DFT results

PbClBr (space group Pnma), (001) surface, 13.7 Å film | GW (G0W0 from PBEsol) | calculated band gap: 4.27 eV
(010) PuCoC₂ surface (space group Amm2), film thickness 6.7 Å | DFT (PBEsol) (remark: doubtful) | calculated band gap: 0.00 eV
Nb8Fe (space group Fmmm), (001) surface, 13.6 Å film | hybrid DFT (HSE06) | calculated band gap: 0.00 eV
Ti2V2Mn (space group I4/mmm), (101) surface, 11.8 Å film | optPBE-vdW | calculated band gap: 0.00 eV
Cd₂ZnSe₂Te (space group Cm) | hybrid DFT (HSE06) | calculated band gap: 0.83 eV
La₂Mn₅B₄ (space group Fmmm) | DFT (PBEsol) | calculated band gap: 0.00 eV
(110) ordered Mg₀.₅Hg₀.₅Se surface (space group I4̄2d), film thickness 6.4 Å | HSE12 | calculated band gap: 2.72 eV
K₂Al₂SeSTe₂ (space group C2) | hybrid DFT (HSE06) | calculated band gap: 3.54 eV
(100) SrLa₅Ag₆ surface (space group Cmmm), film thickness 8.0 Å | hybrid DFT (HSE06) | calculated band gap: 0.00 eV
ordered In₀.₂₅Ga₀.₇₅Se (space group P2/m) | r2SCAN-L | calculated band gap: 1.12 eV
(110) L-Mg₂NF surface, film thickness 5.9 Å | HSEsol | calculated band gap: 1.86 eV
(101̄0) Ca₂LaGa₆ surface (space group P6/mmm), film thickness 12.7 Å | HSEsol | calculated band gap: 0.00 eV